r2SCAN meta-GGA gives a neutral O interstitial defect (O_i) in Mg-Zn-In compound Mg5Zn2In (No. 69) (32-site supercell) a DOS within ~0.4 eV of EF of 0.347 states/eV per atom.
r2SCAN meta-GGA predicts that Ir4CuGa3 (Fmmm) has a DOS within ~0.4 eV of EF of 0.339 states/eV per atom.
HSE06 hybrid DFT gives BaMo3Se3 (barium molybdenum selenide) (No. 176) a DOS within ~0.4 eV of EF of 0.284 states/eV per atom.
TM predicts that Ti-site Sc (Sc_Ti) (14-fold site) in Ti-Sn compound Ti10Sn7 (No. 162) (1/20 substitution) has a DOS within ~0.4 eV of EF of 0.892 states/eV per atom.
GGA-PBEsol predicts that Ga-site Cd (Cd_Ga) in Sr-Pt-Ga compound SrPtGa (No. 194) (1/8 substitution) has a DOS within ~0.4 eV of EF of 0.540 states/eV per atom.
rev-vdW-DF2 gives the Sc-Hf-Co-Zn compound ScHfCoZn (No. 99) a DOS within ~0.4 eV of EF of 0.773 states/eV per atom and a spin polarisation near the Fermi level of -3.35 %.
r2SCAN meta-GGA gives ZrNi2Si2 (zirconium nickel silicide) (No. 139) a DOS within ~0.4 eV of EF of 0.582 states/eV per atom.
BEEF-vdW predicts that the Rh-Pt-Cu compound RhPt2Cu8 (No. 12) has a DOS within ~0.4 eV of EF of 0.521 states/eV per atom.
r2SCAN meta-GGA gives the Ba-Sr-Ga-Al compound BaSrGa2Al2 (No. 99) a DOS within ~0.4 eV of EF of 0.269 states/eV per atom.
TASK gives the Pd-Au-Sn compound Pd7Au6Sn3 (No. 123) a DOS within ~0.4 eV of EF of 0.329 states/eV per atom.
HSE06 hybrid DFT predicts that the Zr-Ni-In compound ZrNi2In5 (No. 12) has a DOS within ~0.4 eV of EF of 0.269 states/eV per atom.
r2SCAN meta-GGA predicts that Ag6InSb (silver indium antimonide) (No. 123) has a DOS within ~0.4 eV of EF of 0.259 states/eV per atom.
r2SCAN meta-GGA gives the La-Cu-Ga compound La2Cu3Ga (No. 69) a DOS within ~0.4 eV of EF of 0.779 states/eV per atom.
vdW-DF3-opt1 gives a neutral Ta-site vacancy (V_Ta) in Ta-Pd-Bi compound TaPd6Bi (No. 123) (32-site supercell) a DOS within ~0.4 eV of EF of 0.451 states/eV per atom.
r2SCAN meta-GGA gives a neutral As-on-Ga antisite defect (As_Ga) (site 1 of 4) in AlGa2N2As (No. 6) (24-site supercell) a DOS within ~0.4 eV of EF of 0.058 states/eV per atom.
rev-vdW-DF2 gives L1₂-ordered AgPt3 a DOS within ~0.4 eV of EF of 0.879 states/eV per atom.
SOGGA11 gives Si-site Ge (Ge_Si) (5-fold site) in Sr2Au4ZnSi3 (strontium gold zinc silicide) (No. 21) (1/9 substitution) a DOS within ~0.4 eV of EF of 0.389 states/eV per atom.
rVV10 gives Al-site W (W_Al) (site 2 of 2) in D022 niobium trialuminide (No. 139) (1/27 substitution) a DOS within ~0.4 eV of EF of 0.325 states/eV per atom.
HSE06 hybrid DFT gives Nb-site Mg (Mg_Nb) (4-fold site) in tetragonal Nb4N3 (1/20 substitution) a DOS within ~0.4 eV of EF of 0.297 states/eV per atom.
r2SCAN+rVV10 predicts that Ba-site Sr (Sr_Ba) (site 2 of 2) in Ba3Fe2AlO9 (barium iron aluminum oxide) (No. 164) (1/9 substitution) has a DOS within ~0.4 eV of EF of 0.214 states/eV per atom, a spin polarisation near the Fermi level of 23.59 %, a net spin magnetisation per cell of 21.07 Bohr magnetons and a largest on-site spin moment of 3.665 Bohr magnetons.
GGA-PBEsol predicts that B-site N (N_B) in Ru7B3 (ruthenium boride) (No. 186) (1/12 substitution) has a DOS within ~0.4 eV of EF of 0.854 states/eV per atom.
HISS predicts that Hf substituting for Ti (next to 4 Pt, 4 Ti and 4 Zn) in Ti3Pt2Zn (Pmma) (1 in 12) has a DOS within ~0.4 eV of EF of 0.323 states/eV per atom and a spin polarisation near the Fermi level of 3.60 %.
GGA-PBEsol predicts that a neutral As-site vacancy (V_As) (next to 3 Al and 1 Ga) in Al3Ga3N4As2 (No. 156) (36-site supercell) has a DOS within ~0.4 eV of EF of 0.099 states/eV per atom.
HISS+SOC gives CaC6 (P63/mmc) a DOS within ~0.4 eV of EF of 0.158 states/eV per atom.
GGA-PBEsol predicts that As substituting for P (site 2 of 2) in ZrP (R3m) (1 in 14) has a DOS within ~0.4 eV of EF of 0.289 states/eV per atom.
HSE06 hybrid DFT gives the Ta-Ir-Cu-Ni compound TaIrCuNi3 (No. 160) a DOS within ~0.4 eV of EF of 0.530 states/eV per atom, a Voigt–Reuss–Hill shear modulus of 113.0 GPa, an aggregate Young's modulus Y (VRH) of 295.8 GPa, a highest Γ-point phonon frequency of the simulation cell of 424.2 cm-1, a mixing energy relative to TaIrCu4 and TaIrNi4 in the F-43m structure of 14.27 meV/atom and a polycrystalline Poisson's ratio ν (Hill average) of 0.309.
HSE06 hybrid DFT predicts that SrRuO3 (C2221) (remark: doubtful: the cells may differ in a second way, such as a distortion that only some of them made, so their differences needn't come from the stated change) has a DOS within ~0.4 eV of EF of 0.203 states/eV per atom.
GGA-PBEsol predicts that Sr2NiCuAs2 (P-6m2) (remark: doubtful) has a DOS within ~0.4 eV of EF of 0.389 states/eV per atom.
r2SCAN meta-GGA gives the Ni-Ag-Al compound Ni3AgAl4 (No. 229) a DOS within ~0.4 eV of EF of 0.361 states/eV per atom and a mixing energy relative to NiAl and AgAl in the Pm-3m structure of 61.15 meV/atom.
r2SCAN meta-GGA predicts that NiLaGeN (No. 129) has a DOS within ~0.4 eV of EF of 0.436 states/eV per atom.
mBEEF predicts that the Nd-Ga compound NdGa6 (No. 125) has a DOS within ~0.4 eV of EF of 0.428 states/eV per atom, a spin polarisation near the Fermi level of 35.28 % and a largest on-site spin moment of 3.039 Bohr magnetons.
optPBE-vdW predicts that Cu-site Zn (Zn_Cu) (next to 8 Cu and 4 Rh) in Rh-Cu compound Rh2Cu5 (No. 2) (1/20 substitution) has a DOS within ~0.4 eV of EF of 0.919 states/eV per atom.